Calculated properties

compound, functional, remark, p-type barrier height [eV]
hexagonal tantalum disulfide (0001) contact on rhombohedral bismuth selenide (0001), r2SCAN+rVV10 with HSE06 band edges, this method failed a lab check: a barrier's change between two metals on one substrate, 0.185